Calculated properties

clean Cu(111) vs. β-Si3N4(0001) bearing 6.0 OH/nm² and 6.0 NH/nm², initial uptake of HfCl4 after the inhibitor 3-hexyne (100 Pa; a full layer wherever it stays), precursor pressure at the surface 10 Pa / transition-state theory on r2SCAN+rVV10 (no better than guessing on published processes) (remark: this method missed its lab check on sticking probabilities; first steps on ideal surfaces, not a film's selectivity; the limits are for a further step that takes 1 s or no time; the slab has a lower form; this approach missed its lab check on selectivity; uptake on Cu(111) is rough; uptake on hydroxylated Si3N4 may be too low) / lower limit of log10 of the uptake rate on Cu(111) over that on hydroxylated Si3N4 (250 °C): -10.5 / lower limit of log10 of the uptake rate on Cu(111) over that on hydroxylated Si3N4 (350 °C): -5.1 / upper limit of log10 of the uptake rate on Cu(111) over that on hydroxylated Si3N4 (250 °C): 6.4 / upper limit of log10 of the uptake rate on Cu(111) over that on hydroxylated Si3N4 (350 °C): 5.9